[RPBE//r²SCAN+rVV10] α-cristobalite SiO2(101) with 2.4 OSiMe3 and 2.4 OH per nm², reaction O-H* + HfCl4 → O-HfCl3* + HCl (first ligand exchange), 1.63 nm² cell (remark: r2SCAN+rVV10 missed its lab check on barriers): activation energy with respect to the adsorbed reactant = 0.74 eV, ΔE_TS with reactants at infinite separation as reference = 2.01 eV, backward barrier from the adsorbed products = 0.26 eV, energetic span δE, max(E_j − E_i) with state j after state i, desorption included = 2.01 eV
[RPBE//r²SCAN+rVV10] uncovered amorphous InGaZnO4 surface, etch step (*Cl)(*O)2ZnCl → the surface without it + ZnCl2(g) (ZnCl2 leaving; once the site has reacted with 2 HCl), 1.16 nm² cell (remark: not checked against measurements; one patch of a glass that a learned potential made; the products lie above the transition state; the saddle covers only part of the step): ΔE‡ = 0.15 eV
[r²SCAN+rVV10] clean C54-TiSi2(001) surface, reaction Ru(tmm)(CO)3 → Ru(CO)3* + tmm* (Ru(tmm)(CO)3 = tricarbonyl(trimethylenemethane)ruthenium), 1.57 nm² cell (remark: this method missed its lab check on barriers; from a constrained structure, not a true saddle; the slab has a lower form): energy barrier with respect to the adsorbed state = 0.27 eV, ΔE‡ relative to the separated reactants = -2.71 eV
[r²SCAN+rVV10] OH-terminated amorphous HfO2 (6.7 OH nm⁻²), reaction C4H9S* → C4H8 + S* + H* at a full inhibitor layer of butanethiol (bound by BuSH + OH* → C4H9S* + H2O; 3.3 per nm²), 1.19 nm² cell (remark: this method missed its lab check on layers' densities and losses; one patch of a glass that a learned potential made): activation energy (E_act) = 2.10 eV, ΔE_rxn to the adsorbed products = 1.08 eV, reaction energy to the separated products = 1.79 eV, by-product desorption energy = 0.71 eV
[r²SCAN+rVV10] clean germanium (001) surface with a 2×1 reconstruction, reaction GeH2(g) → GeH2* (addition to dangling bonds; the Ge atom bridges the two sites) at the two atoms of one dimer (bare Ge and bare Ge), 2.56 nm² cell (remark: this method missed its lab check on barriers; no saddle was found): activation barrier from the start of the path = 0.00 eV
[rev-vdW-DF2//r²SCAN+rVV10] H-saturated 4H-SiC(000-1) with single-bilayer steps, reaction CH3(g) + H* → CH4(g) (abstraction by a radical) at a surface Si atom at a step's edge, 2.62 nm² cell (remark: r2SCAN+rVV10 missed its lab check on barriers): activation energy with respect to the adsorbed reactant = 0.07 eV, ΔE_TS with reactants at infinite separation as reference = -0.06 eV, backward barrier from the adsorbed products = 1.01 eV, energetic span δE, max(E_j − E_i) with state j after state i, desorption included = 0.15 eV
[rev-vdW-DF2//r²SCAN+rVV10] Pd(111) at zero adsorbate coverage, etch step CCl4(g) → CCl3 (on 2 Pd) + Cl (on 3 Pd), where the CCl3 is held only through its Cl, with no bond from its C to the surface (CCl4 breaking its C-Cl bond), 1.05 nm² cell (remark: not checked against measurements; a barrierless path may exist; its electronic state is in doubt): reaction barrier with respect to the adsorbed reactant = 0.10 eV, saddle-point energy relative to the separated reactants = -0.62 eV, maximum energy climb along the reaction path, from any state to a later one = 0.10 eV
[RPBE//r²SCAN+rVV10] (001)-(2×1) surface of Si with a Ge surface layer one atom thick, clean away from the reaction site, reaction SiHCl* → SiH* + Cl* (decomposition of an adsorbed fragment; the group's Cl moves to a surface Ge atom that is three or more bonds from its site) bridging neighbouring atoms of two dimers in one row (Ge and Ge), 2.36 nm² cell (remark: r2SCAN+rVV10 missed its lab check on barriers; a state with two lone dangling bonds may have a lower, spin-polarized form): activation barrier from the start of the path = 1.00 eV, backward reaction barrier = 0.68 eV
[r²SCAN+rVV10] 2×1-reconstructed Si(100) with each dimer atom terminated by one H, reaction Si-H* + GaMe3 → Si-GaMe2* + CH4 (ligand exchange on a hydrogen-ended surface), 1.18 nm² cell (remark: not checked against measurements): activation energy with respect to the adsorbed reactant = 1.04 eV, ΔE_TS with reactants at infinite separation as reference = 0.60 eV, backward barrier from the adsorbed products = 1.69 eV, energetic span δE, max(E_j − E_i) with state j after state i, desorption included = 1.04 eV
[rev-vdW-DF2//r²SCAN+rVV10] amorphous TiO2 with 4.1 OH per nm², reaction Ru(dmbd)(CO)3 → Ru(dmbd)(CO)2* + CO (Ru(dmbd)(CO)3 = tricarbonyl(2,3-dimethylbutadiene)ruthenium), 1.46 nm² cell (remark: r2SCAN+rVV10 missed its lab check on barriers; one patch of a glass that a learned potential made): energy barrier with respect to the adsorbed state = 1.74 eV, ΔE‡ relative to the separated reactants = 0.92 eV
[r²SCAN+rVV10] a-Si3N4 slab terminated by NH2 (4.3 nm⁻²) and NH (4.3 nm⁻²), reaction N-H* + TiI4 → N-TiI3* + HI, 1.16 nm² cell (remark: this method missed its lab check on barriers; its edge-sharing tetrahedra may be unusually reactive; one patch of a glass that a learned potential made; the slab has a lower form): energy barrier with respect to the adsorbed state = 0.45 eV, ΔE‡ relative to the separated reactants = -0.83 eV, largest barrier from any local minimum along the path = 0.82 eV
[rev-vdW-DF2//r²SCAN+rVV10] Co(0001) surface, no adsorbates or surface termination groups, reaction SiMe3* → SiMe2* + Me* (further dissociation; following SiMe3(NMe2) → SiMe3* + NMe2*; the grafted Si is bonded to three Co of the surface), 0.84 nm² cell (remark: not checked against measurements): forward reaction barrier, E_a,fwd = 0.42 eV, backward reaction barrier = 0.25 eV